Relaxed structures from a DFT study of these cases:
- H in place of one Mo atom in the top plane of the Mo(100) surface; H sits at the side of the vacancy
- H in place of one Mo atom 1.4 Å below the Mo(100) surface; H sits at the side of the vacancy
- H in place of one Mo atom 3.0 Å below the Mo(100) surface; H sits at the side of the vacancy
- H in place of one Mo atom 4.6 Å below the Mo(100) surface; H sits at the side of the vacancy

They can include metastable forms, forms that only their symmetry keeps from distorting, and reference structures, such as a clean host or a free molecule. Many lattices were held, and may come from another functional. Learned potentials proposed many of the starting structures, and made any amorphous part.

A slab (1 H and 55 Mo atoms), relaxed in rev-vdW-DF2 with the first 16 atoms held:
56
Lattice="8.9059 0 0 0 8.9059 0 0 0 22.9" pbc="T T F"
Mo 2.227 0 5.5
Mo 6.679 0 5.5
Mo 0 2.227 5.5
Mo 4.453 2.227 5.5
Mo 2.227 4.453 5.5
Mo 6.679 4.453 5.5
Mo 0 6.679 5.5
Mo 4.453 6.679 5.5
Mo 0 0 7.074
Mo 4.453 0 7.074
Mo 2.227 2.227 7.074
Mo 6.679 2.227 7.074
Mo 0 4.453 7.074
Mo 4.453 4.453 7.074
Mo 2.227 6.679 7.074
Mo 6.679 6.679 7.074
Mo -0.001 2.228 8.617
Mo 4.453 2.223 8.637
Mo 2.229 4.449 8.617
Mo 6.676 4.45 8.624
Mo 4.454 6.68 8.638
Mo 8.903 6.679 8.628
Mo 2.225 8.905 8.617
Mo 6.679 8.903 8.618
Mo 2.23 2.222 10.208
Mo 6.674 2.223 10.206
Mo 4.451 4.454 10.197
Mo 8.904 4.457 10.201
Mo 2.234 6.676 10.208
Mo 6.667 6.678 10.217
Mo -0.001 8.902 10.213
Mo 4.454 8.891 10.222
Mo 0.003 2.217 11.759
Mo 4.45 2.218 11.79
Mo 2.235 4.463 11.76
Mo 6.669 4.466 11.778
Mo 0.004 6.692 11.763
Mo 4.448 6.678 11.81
Mo 2.231 8.886 11.751
Mo 6.675 8.886 11.756
Mo 6.687 2.192 13.349
Mo 0.003 4.478 13.338
Mo 4.447 4.459 13.333
Mo 0.011 0.006 13.398
Mo 2.227 2.186 13.363
Mo 2.206 6.693 13.368
Mo 6.692 6.69 13.4
Mo 4.439 8.892 13.413
H 5.381 7.595 14.631
Mo 8.903 6.672 14.748
Mo 2.235 8.876 14.735
Mo 6.744 0.039 14.758
Mo 8.874 2.438 14.788
Mo 4.461 2.463 14.798
Mo 6.723 4.231 14.794
Mo 2.208 4.26 14.768

A slab (1 H and 55 Mo atoms), relaxed in rev-vdW-DF2 with the first 16 atoms held:
56
Lattice="8.9059 0 0 0 8.9059 0 0 0 22.9" pbc="T T F"
Mo 2.227 0 5.5
Mo 6.679 0 5.5
Mo 0 2.227 5.5
Mo 4.453 2.227 5.5
Mo 2.227 4.453 5.5
Mo 6.679 4.453 5.5
Mo 0 6.679 5.5
Mo 4.453 6.679 5.5
Mo 0 0 7.074
Mo 4.453 0 7.074
Mo 2.227 2.227 7.074
Mo 6.679 2.227 7.074
Mo 0 4.453 7.074
Mo 4.453 4.453 7.074
Mo 2.227 6.679 7.074
Mo 6.679 6.679 7.074
Mo 2.227 0.001 8.614
Mo 4.452 2.227 8.634
Mo 8.904 2.227 8.616
Mo 2.227 4.451 8.614
Mo 6.681 4.455 8.622
Mo -0.001 6.679 8.641
Mo 4.451 6.679 8.636
Mo 6.681 8.904 8.621
Mo 2.229 2.226 10.214
Mo 6.672 2.226 10.204
Mo 0.001 4.459 10.208
Mo 4.453 4.463 10.21
Mo 2.236 6.679 10.214
Mo 6.675 6.679 10.201
Mo 0.001 8.9 10.209
Mo 4.453 8.896 10.211
Mo 2.24 4.457 11.746
Mo 2.24 8.902 11.746
Mo 0.009 2.226 11.759
Mo 4.438 2.226 11.78
Mo 6.671 4.459 11.768
Mo 0.011 6.68 11.798
Mo 4.448 6.68 11.798
Mo 6.671 8.899 11.767
Mo 6.654 2.225 13.342
Mo 0.041 0.001 13.358
Mo 4.431 0.021 13.385
Mo 2.226 2.225 13.4
Mo 4.431 4.431 13.384
Mo 0.04 4.452 13.355
Mo 2.223 6.68 13.389
Mo 6.675 6.68 13.358
H 4.596 6.668 13.73
Mo 2.236 0 14.738
Mo 2.231 4.446 14.738
Mo 6.898 0.062 14.798
Mo 4.455 2.233 14.77
Mo 8.697 2.234 14.783
Mo 6.899 4.383 14.8
Mo 8.674 6.677 14.813

A slab (1 H and 55 Mo atoms), relaxed in rev-vdW-DF2 with the first 16 atoms held:
56
Lattice="8.9059 0 0 0 8.9059 0 0 0 22.9" pbc="T T F"
Mo 2.227 0 5.5
Mo 6.679 0 5.5
Mo 0 2.227 5.5
Mo 4.453 2.227 5.5
Mo 2.227 4.453 5.5
Mo 6.679 4.453 5.5
Mo 0 6.679 5.5
Mo 4.453 6.679 5.5
Mo 0 0 7.074
Mo 4.453 0 7.074
Mo 2.227 2.227 7.074
Mo 6.679 2.227 7.074
Mo 0 4.453 7.074
Mo 4.453 4.453 7.074
Mo 2.227 6.679 7.074
Mo 6.679 6.679 7.074
Mo 2.226 -0.001 8.617
Mo 6.679 0 8.616
Mo 0.001 2.227 8.607
Mo 4.453 2.227 8.633
Mo 2.227 4.456 8.619
Mo 6.68 4.452 8.615
Mo 0.001 6.68 8.634
Mo 4.454 6.68 8.634
Mo 2.232 2.228 10.206
Mo 6.676 2.226 10.213
Mo -0.001 4.459 10.212
Mo 4.452 4.465 10.205
Mo 2.237 6.678 10.218
Mo 6.668 6.68 10.212
Mo 0 8.9 10.209
Mo 4.451 8.893 10.206
Mo 8.899 2.226 11.734
Mo 4.458 2.226 11.783
Mo 2.236 4.466 11.763
Mo 6.671 4.461 11.753
Mo 0.003 6.679 11.792
Mo 4.456 6.681 11.818
Mo 2.238 8.898 11.755
Mo 6.672 8.896 11.756
Mo 2.215 2.213 13.35
Mo 4.462 0.016 13.374
Mo 8.899 0.002 13.377
Mo 6.683 2.228 13.388
Mo 4.456 4.444 13.371
Mo 8.898 4.449 13.382
Mo 2.233 6.68 13.379
Mo 6.673 6.675 13.371
Mo 2.217 0.062 14.742
Mo 0.024 2.23 14.723
Mo 6.67 4.459 14.735
Mo 6.689 8.877 14.738
Mo 4.407 2.237 14.767
Mo 2.251 4.411 14.758
Mo 0.011 6.706 14.78
H 1.883 6.321 15.328

A slab (1 H and 55 Mo atoms), relaxed in rev-vdW-DF2 with the first 16 atoms held:
56
Lattice="8.9059 0 0 0 8.9059 0 0 0 22.9" pbc="T T F"
Mo 2.227 0 5.5
Mo 6.679 0 5.5
Mo 0 2.227 5.5
Mo 4.453 2.227 5.5
Mo 2.227 4.453 5.5
Mo 6.679 4.453 5.5
Mo 0 6.679 5.5
Mo 4.453 6.679 5.5
Mo 0 0 7.074
Mo 4.453 0 7.074
Mo 2.227 2.227 7.074
Mo 6.679 2.227 7.074
Mo 0 4.453 7.074
Mo 4.453 4.453 7.074
Mo 2.227 6.679 7.074
Mo 6.679 6.679 7.074
Mo 6.679 0.005 8.634
Mo 0.001 2.227 8.645
Mo 4.451 2.227 8.642
Mo 6.679 4.448 8.634
Mo 2.227 4.458 8.625
Mo 4.455 6.679 8.609
Mo 8.903 6.679 8.608
Mo 2.227 8.901 8.625
Mo 0.003 0.012 10.206
Mo 4.452 0.012 10.21
Mo 2.234 2.226 10.187
Mo 6.677 2.226 10.2
Mo 0.002 4.441 10.206
Mo 4.452 4.441 10.21
Mo 2.227 6.68 10.195
Mo 6.678 6.679 10.215
Mo 0.009 6.68 11.717
Mo 4.441 6.679 11.724
Mo 2.225 4.496 11.753
Mo 6.675 4.464 11.766
Mo 2.225 8.863 11.754
Mo 6.676 8.895 11.766
Mo 0.152 2.226 11.869
Mo 4.312 2.227 11.878
Mo 6.703 2.226 13.231
Mo 4.5 4.517 13.37
Mo 8.846 4.539 13.355
Mo 2.235 6.68 13.398
Mo 6.671 6.679 13.432
Mo 4.499 8.842 13.369
Mo 8.846 8.819 13.356
Mo 2.218 0.901 14.279
Mo 2.217 3.549 14.277
Mo 4.476 6.681 14.738
Mo 8.869 6.678 14.733
Mo 6.702 0.332 14.831
Mo 8.775 2.225 14.837
Mo 6.702 4.121 14.831
Mo 4.605 2.226 14.857
H 2.789 2.226 15.64

A slab (1 H and 55 Mo atoms), relaxed in rev-vdW-DF2 with the first 16 atoms held:
56
Lattice="8.9059 0 0 0 8.9059 0 0 0 22.9" pbc="T T F"
Mo 2.227 0 5.5
Mo 6.679 0 5.5
Mo 0 2.227 5.5
Mo 4.453 2.227 5.5
Mo 2.227 4.453 5.5
Mo 6.679 4.453 5.5
Mo 0 6.679 5.5
Mo 4.453 6.679 5.5
Mo 0 0 7.074
Mo 4.453 0 7.074
Mo 2.227 2.227 7.074
Mo 6.679 2.227 7.074
Mo 0 4.453 7.074
Mo 4.453 4.453 7.074
Mo 2.227 6.679 7.074
Mo 6.679 6.679 7.074
Mo 2.224 0.002 8.622
Mo 4.455 2.225 8.635
Mo 8.904 2.227 8.641
Mo 2.224 4.452 8.622
Mo 6.677 4.456 8.615
Mo 0.001 6.679 8.616
Mo 4.454 6.679 8.632
Mo 6.678 8.904 8.614
Mo -0.001 0.005 10.21
Mo 4.453 0.013 10.211
Mo 2.228 2.224 10.193
Mo 6.666 2.226 10.216
Mo 4.452 4.442 10.209
Mo 8.905 4.45 10.205
Mo 2.231 6.68 10.204
Mo 6.676 6.68 10.213
Mo 6.666 4.446 11.749
Mo 2.242 0.009 11.774
Mo 6.661 0.003 11.751
Mo 4.454 2.229 11.811
Mo 8.9 2.225 11.799
Mo 2.243 4.448 11.767
Mo 4.471 6.682 11.777
Mo 8.893 6.678 11.76
Mo 2.233 2.235 13.314
Mo 2.249 6.675 13.342
Mo 6.679 2.221 13.384
Mo 4.482 4.47 13.377
Mo 8.864 4.457 13.352
Mo 6.677 6.684 13.408
Mo 4.463 8.893 13.376
Mo 8.865 8.894 13.357
Mo 6.617 0.027 14.736
Mo 6.67 4.44 14.734
Mo 1.977 0.055 14.83
Mo 2.009 4.51 14.794
Mo 0.231 6.636 14.789
Mo 4.446 6.642 14.755
Mo 0.263 2.18 14.86
H 1.21 1.195 16.18

A slab (1 H and 55 Mo atoms), relaxed in rev-vdW-DF2 with the first 16 atoms held:
56
Lattice="8.9059 0 0 0 8.9059 0 0 0 22.9" pbc="T T F"
Mo 2.227 0 5.5
Mo 6.679 0 5.5
Mo 0 2.227 5.5
Mo 4.453 2.227 5.5
Mo 2.227 4.453 5.5
Mo 6.679 4.453 5.5
Mo 0 6.679 5.5
Mo 4.453 6.679 5.5
Mo 0 0 7.074
Mo 4.453 0 7.074
Mo 2.227 2.227 7.074
Mo 6.679 2.227 7.074
Mo 0 4.453 7.074
Mo 4.453 4.453 7.074
Mo 2.227 6.679 7.074
Mo 6.679 6.679 7.074
Mo 2.227 0 8.625
Mo 6.683 0 8.649
Mo 4.455 2.23 8.624
Mo 8.901 2.23 8.62
Mo 6.682 4.453 8.636
Mo 4.455 6.676 8.624
Mo 8.901 6.676 8.62
Mo 2.227 4.453 8.653
Mo 0.007 0 10.206
Mo 4.448 0 10.201
Mo 2.228 2.224 10.205
Mo 6.68 2.228 10.214
Mo 0.001 4.453 10.217
Mo 4.451 4.453 10.213
Mo 2.228 6.682 10.205
Mo 6.68 6.677 10.214
H 6.638 4.452 10.529
Mo 2.23 0 11.773
Mo 6.695 0 11.756
Mo 4.463 2.224 11.762
Mo 8.895 2.242 11.75
Mo 2.236 4.453 11.774
Mo 4.463 6.682 11.762
Mo 8.895 6.663 11.75
Mo 6.687 2.247 13.344
Mo 4.534 4.453 13.314
Mo 6.687 6.659 13.344
Mo 0.007 0 13.371
Mo 4.496 0 13.352
Mo 2.21 2.236 13.36
Mo 0.002 4.453 13.354
Mo 2.21 6.67 13.36
Mo 8.788 2.223 14.741
Mo 6.816 4.453 14.716
Mo 8.788 6.682 14.741
Mo 2.466 0 14.804
Mo 6.803 0 14.755
Mo 4.249 2.197 14.786
Mo 2.54 4.453 14.786
Mo 4.249 6.708 14.786

A slab (1 H and 55 Mo atoms), relaxed in rev-vdW-DF2 with the first 16 atoms held:
56
Lattice="8.9059 0 0 0 8.9059 0 0 0 22.9" pbc="T T F"
Mo 2.227 0 5.5
Mo 6.679 0 5.5
Mo 0 2.227 5.5
Mo 4.453 2.227 5.5
Mo 2.227 4.453 5.5
Mo 6.679 4.453 5.5
Mo 0 6.679 5.5
Mo 4.453 6.679 5.5
Mo 0 0 7.074
Mo 4.453 0 7.074
Mo 2.227 2.227 7.074
Mo 6.679 2.227 7.074
Mo 0 4.453 7.074
Mo 4.453 4.453 7.074
Mo 2.227 6.679 7.074
Mo 6.679 6.679 7.074
Mo 4.455 2.231 8.621
Mo 8.899 2.234 8.62
Mo 2.224 4.454 8.646
Mo 4.46 6.672 8.624
Mo 8.897 6.672 8.622
Mo 2.227 8.905 8.622
Mo 6.683 8.903 8.642
Mo 6.688 4.46 8.652
Mo 2.225 2.222 10.203
Mo 6.689 2.233 10.203
Mo 4.457 4.464 10.201
Mo 8.899 4.453 10.217
Mo 2.227 6.68 10.206
Mo 6.679 6.668 10.216
Mo 0.005 8.904 10.207
Mo 4.448 8.903 10.201
H 5.785 3.568 11.546
Mo 8.897 2.244 11.742
Mo 8.883 6.657 11.741
Mo 6.695 8.9 11.746
Mo 2.227 -0.001 11.772
Mo 4.453 2.218 11.761
Mo 2.225 4.456 11.766
Mo 4.467 6.682 11.757
Mo 6.695 2.242 13.344
Mo 4.527 4.454 13.314
Mo 4.497 8.902 13.349
Mo 2.205 2.24 13.352
Mo 8.894 4.453 13.36
Mo 2.202 6.672 13.354
Mo 6.687 6.665 13.354
Mo 0 8.903 13.37
Mo 8.819 2.198 14.741
Mo 6.786 4.488 14.713
Mo 8.815 6.663 14.732
Mo 2.466 0.037 14.802
Mo 6.776 0.086 14.755
Mo 4.234 2.162 14.795
Mo 2.542 4.472 14.791
Mo 4.242 6.673 14.784

A slab (1 H and 55 Mo atoms), relaxed in rev-vdW-DF2 with the first 16 atoms held:
56
Lattice="8.9059 0 0 0 8.9059 0 0 0 22.9" pbc="T T F"
Mo 2.227 0 5.5
Mo 6.679 0 5.5
Mo 0 2.227 5.5
Mo 4.453 2.227 5.5
Mo 2.227 4.453 5.5
Mo 6.679 4.453 5.5
Mo 0 6.679 5.5
Mo 4.453 6.679 5.5
Mo 0 0 7.074
Mo 4.453 0 7.074
Mo 2.227 2.227 7.074
Mo 6.679 2.227 7.074
Mo 0 4.453 7.074
Mo 4.453 4.453 7.074
Mo 2.227 6.679 7.074
Mo 6.679 6.679 7.074
Mo 2.215 0.007 8.616
Mo 6.701 0 8.625
Mo 4.454 2.227 8.618
Mo 8.903 2.205 8.622
Mo 2.233 4.45 8.616
Mo 6.682 4.451 8.619
Mo 4.454 6.675 8.616
Mo 8.898 6.691 8.615
Mo 4.461 0 10.192
Mo 2.207 2.212 10.189
Mo 6.695 2.213 10.192
Mo -0.001 4.448 10.197
Mo 4.455 4.452 10.2
Mo 2.221 6.685 10.189
Mo 6.69 6.695 10.191
H 0.848 8.004 10.277
Mo 2.223 0.006 11.746
Mo 6.716 0.001 11.748
Mo 4.453 2.231 11.749
Mo 8.901 2.214 11.741
Mo 2.239 4.451 11.746
Mo 8.895 6.69 11.75
Mo 6.68 4.453 11.756
Mo 4.453 6.673 11.75
Mo 0.026 0.005 13.303
Mo 4.466 0 13.309
Mo 2.197 2.229 13.334
Mo 6.657 2.226 13.337
Mo 0.029 4.454 13.323
Mo 2.202 6.678 13.34
Mo 6.655 6.684 13.338
Mo 4.468 4.454 13.36
Mo 2.44 0 14.777
Mo 6.932 0.004 14.78
Mo 4.236 2.195 14.769
Mo 8.684 2.203 14.782
Mo 2.414 4.457 14.768
Mo 6.917 4.458 14.778
Mo 4.237 6.709 14.774
Mo 8.682 6.703 14.781

A slab (1 H and 55 Mo atoms), relaxed in rev-vdW-DF2 with the first 16 atoms held:
56
Lattice="8.9059 0 0 0 8.9059 0 0 0 22.9" pbc="T T F"
Mo 2.227 0 5.5
Mo 6.679 0 5.5
Mo 0 2.227 5.5
Mo 4.453 2.227 5.5
Mo 2.227 4.453 5.5
Mo 6.679 4.453 5.5
Mo 0 6.679 5.5
Mo 4.453 6.679 5.5
Mo 0 0 7.074
Mo 4.453 0 7.074
Mo 2.227 2.227 7.074
Mo 6.679 2.227 7.074
Mo 0 4.453 7.074
Mo 4.453 4.453 7.074
Mo 2.227 6.679 7.074
Mo 6.679 6.679 7.074
Mo 2.221 0 8.634
Mo 6.688 0 8.636
Mo 4.452 2.228 8.62
Mo 8.903 2.22 8.632
Mo 2.232 4.453 8.619
Mo 6.682 4.453 8.619
Mo 4.452 6.677 8.62
Mo 8.903 6.687 8.634
H 8.876 8.866 8.984
Mo 4.457 0 10.199
Mo 2.21 2.21 10.196
Mo 6.693 2.215 10.199
Mo -0.001 4.452 10.203
Mo 4.454 4.453 10.201
Mo 2.211 6.695 10.197
Mo 6.692 6.69 10.199
Mo 2.216 -0.001 11.74
Mo 8.902 2.211 11.744
Mo 2.238 4.452 11.748
Mo 8.902 6.694 11.745
Mo 6.719 -0.001 11.753
Mo 4.453 2.231 11.754
Mo 6.679 4.452 11.76
Mo 4.452 6.674 11.754
Mo 0.033 -0.001 13.305
Mo 4.468 -0.001 13.311
Mo 2.201 2.225 13.336
Mo 6.659 2.223 13.342
Mo 0.03 4.452 13.324
Mo 2.201 6.68 13.336
Mo 6.659 6.682 13.342
Mo 4.469 4.452 13.365
Mo 2.436 0 14.779
Mo 6.931 0 14.782
Mo 4.24 2.196 14.773
Mo 8.686 2.2 14.783
Mo 2.411 4.452 14.767
Mo 6.92 4.453 14.781
Mo 4.239 6.708 14.773
Mo 8.686 6.703 14.784
